Simulation summary

Q: What does r2SCAN meta-GGA give for Cu solute at the fcc Ir Σ5 (001) twist boundary (sitting substitutionally on Ir positions, solute excess counted as 1.35 solute atoms per nm²)?
A: The minimum Cu–Ir separation is 2.76 Å, the Bader charge of the Cu solute is 0.40 e and the expansion normal to the boundary relative to the clean boundary is -0.01 Å.